formula  space group  functional  spectral position of the reflectivity minimum [nm]  reflectivity at the bottom of the spectral dip [%]
tetragonal BaAgIn2Ge  #107  r²SCAN  490  56
trigonal BiTiS2  #156  r²SCAN+rVV10  560  40
tetragonal Ru5Ga4Ge  #123  r²SCAN  620  28
Ba2NiPtO6  Fm-3m  r²SCAN+U  580  6
hexagonal LaMgAg  #187  r²SCAN  450  49
tetragonal LaIn2Ga2  #139  r²SCAN  630  57
orthorhombic SrRhBi2  #71  r²SCAN+rVV10  410  37
rhombohedral BaPtAl4Ge2  #166  r²SCAN  690  42
tetragonal La4ScZn5  #123  r²SCAN  630  59
orthorhombic Ag2CdGeTe2Se2  #42  r²SCAN+rVV10  530  25
monoclinic Zr2Pd3Pt4  #12  r²SCAN  400  50
orthorhombic La2Pt3Ga2  #63  r²SCAN  520  39